NaSiH<sub>3</sub> (Cm) / HSE06 / calculated band gap: 3.38 eV
Ca2Si (Fm-3m) / HSE06+D3 / calculated band gap: 0.97 eV; vs lab value: Ca2Si (Pnma): band gap = 0.9 eV (298 K, from conductivity slope or optical absorption edge, not stated which)